Simulation summary

r²SCAN run on K2Pd3S4 in Fmmm, No. 69 finished: calculated E_gap = 1.19 eV
HSE06 run on LiGaSi2N4 in P2_1, No. 4 finished: calculated E_gap = 5.27 eV